DFT results

formula	symmetry	system	theory	remark	result	measured
OsHCl6	C2/m	Mn substituting for Os, 1 in 4	r2SCAN+rVV10	-	ΔE_sub -1.6 eV	-
AuCuZn2	Pmmn	-	r2SCAN	-	N(E) within ~0.4 eV of EF 0.252 states/eV per atom	-
LuO2	C2/m	-	optB88-vdW	-	calculated direct band gap 4.062 eV	-
Ti₄SiBi₂	#140	-	r2SCAN+SOC	doubtful: it includes the strain energy of another functional's geometry	formation energy per atom -0.5 eV per atom	-
Cd4Zn4Se7Te	P3m1	neutral Se vacancy (site 5 of 7), 48-atom cell, from the pure elements	MACE-MPA-0 (machine-learned potential)	-	formation enthalpy 2.9 eV	-
Ti3W4	R-3m	(0001) surface, 12.7 Å film	HSE12s	doubtful: it includes the strain energy of another functional's geometry	surface energy per unit area 3.5 J/m²	-
Sc₃RuAg₂	#123	(110)-oriented surface, 6.9 Å film	AM05	doubtful: it includes the strain energy of another functional's geometry	surface energy per unit area 1.6 J/m²	-
Ba₂LaTaO₆	#148	Cs replacing Ba, 12.5% Cs	r2SCAN	-	cell spin magnetic moment 1 μB; maximum local spin moment 0.066 μB	-
K2H6PbO6	R-3	Se substituting for O, 1 in 24	HSE06	-	unit-cell edge length a 7.042 Å; unit cell dimension c 12.51 Å; ⟨dNN⟩ at the dopant site 2.092 Å; volumetric strain based on volume per atom 6.763 %	-
SiBiTe3	P-31m	sheet, 2 layers	TASK	-	VBM depth below vacuum 5.2 eV	-
Ti2Zn5Si	Pbam	(100) surface, 10.9 Å film	r2SCAN	-	electron work function 3.5 eV	-
pyrite LiO₂	-	(001)-oriented surface, 4.8 Å film	r2SCAN	-	mean nearest-neighbour distance 1.543 Å; vertical distance between the film's topmost and bottommost nuclei 2.252 Å	-
AgPbAsS₃	#14	-	HSE12	-	calculated energy band gap 2.3 eV	-
BaCuSn	#194	neutral Ba-site vacancy, 24-atom cell	PBEsol	-	N(E) within ~0.4 eV of EF 0.798 states/eV per atom	-
Ta2NbMoS8	Pmm2	Te substituting for S (next to 2 Mo and 1 Ta), 1 in 16	HSE06+D3(BJ)	-	N(E) within ~0.4 eV of EF 0.378 states/eV per atom	-
Sc₅Ru₄Au	#123	(101)-oriented surface, 9.4 Å film	r2SCAN	-	surface energy per unit area 2.2 J/m²	-
Sc₄ZrAg	#123	(110)-oriented surface, 9.0 Å film	SG4	-	electron work function 3.0 eV	-
Sr₂ScBiO₆	#14	(010)-oriented surface, 11.6 Å film	HSE06	-	mean nearest-neighbour distance 2.115 Å; vertical distance between the film's topmost and bottommost nuclei 10.85 Å; minimum interatomic distance 1.877 Å	-
Ba3SnCl2	-	(010) film, about 10 Å thick (on the ordered crystal's own axes), with Pb for the outermost Ba	BLYP	-	electron work function 3.7 eV	-
LuScTa₂O₈	#3	-	PBEsol	-	total (electronic + ionic) dielectric constant 22	-
ScPtZn	#189	-	BEEF-vdW	-	calculated energy band gap 0.0 eV	-
TaNbCN	P3m1	(11-20) surface, 8.9 Å film	PBEsol	-	N(E) within ~0.2 eV of EF 0.571 states/eV per atom	-
Ti2InN	P63/mmc	(10-10) surface, 13.2 Å film	HISS	-	calculated energy band gap 0.0 eV	bulk Ti2InN (Cr2AlC type, P63/mmc): band gap = 0 eV (a metal, no gap)
PdPtCo₂Ge₂	#99	Al replacing Ge (next to 4 Co, 1 Pd and 4 Pt), 1 in 8	r2SCAN	-	N(E) within ~0.4 eV of EF 0.496 states/eV per atom; spin polarization P close to the Fermi level -60.67 %; cell spin magnetic moment 8.132 μB; maximum local spin moment 1.424 μB	-
Li₄Sr₄Bi₃Sb	#107	-	HSE12	-	polycrystalline longitudinal elastic wave velocity vl 3.467 km/s; aggregate shear-wave velocity VS 2.107 km/s; Debye characteristic temperature from elastic data 226.1 K	-
Zn₃Al	#123	(110)-oriented surface, 5.9 Å film	PBEsol	-	electron work function 4.5 eV	-
La2BiO2	Fmmm	-	vdW-DF2	-	calculated energy band gap 0.0 eV	-
Ti₃Se₄	#176	I replacing Se (4-fold site), 1 in 16	HSE06	-	N(E) within ~0.4 eV of EF 0.374 states/eV per atom	-
ScSi₂TaO₈	#82	Hf replacing Sc, 1 in 4	DSH	-	calculated ε(lowest unoccupied) − ε(highest occupied) 0.000 eV; cell spin magnetic moment 1 μB; maximum local spin moment 0.137 μB	-
Ca₃CuN₂O	#123	-	LDA	-	calculated energy band gap 0.0 eV	-
Pt₂NiCu₃	#12	(110)-oriented surface, 10.1 Å film	HSE06	-	electron work function 4.6 eV	-
In₂Ga₃As₃Sb₂	#119	neutral Ga-on-In antisite, 30-atom cell	HSE06	-	calculated largest eigenvalue gap in the neighborhood of the Fermi level 0.383 eV; calculated ε(lowest unoccupied) − ε(highest occupied) 0.383 eV	-